Computed values

formula, space group, method, result
Pt2GeSi, P21/m, r²SCAN, "resistivity × MFP, worst axis 23.1 ×10⁻¹⁶ Ω m²"
MgHf2Rh4Zn, R-3m, r²SCAN, "resistivity × MFP, worst axis 35.1 ×10⁻¹⁶ Ω m²"
La4NiCu3, Pm, r²SCAN, "resistivity × MFP, worst axis 22.1 ×10⁻¹⁶ Ω m²"
Ca3Ni2Si4, C2/m, r²SCAN, "resistivity × MFP, worst axis 34.6 ×10⁻¹⁶ Ω m²"
La2Fe3, P-3m1, r2SCAN+rVV10, "resistivity × MFP, worst axis 61.2 ×10⁻¹⁶ Ω m²"
Nb4MnPt5, P4/mmm, r²SCAN, "resistivity × MFP, worst axis 32.9 ×10⁻¹⁶ Ω m²"
Zr9Mo4B, P63/mmc, r²SCAN, "resistivity × MFP, worst axis 36.9 ×10⁻¹⁶ Ω m²"
Pt2AuIn2, Immm, r²SCAN, "resistivity × MFP, worst axis 13.2 ×10⁻¹⁶ Ω m²"
Nb2Pt3, Immm, r²SCAN, "resistivity × MFP, worst axis 19.2 ×10⁻¹⁶ Ω m²"
HfPd6Cu2, C2/m, r²SCAN, "resistivity × MFP, worst axis 21.6 ×10⁻¹⁶ Ω m²"
Fe2MnAl, P4mm, r²SCAN, "resistivity × MFP, worst axis 11.7 ×10⁻¹⁶ Ω m²; spin polarisation of the current 68 %"
SrRh2Sn2, I4/mmm, r²SCAN, "resistivity × MFP, worst axis 24.2 ×10⁻¹⁶ Ω m²"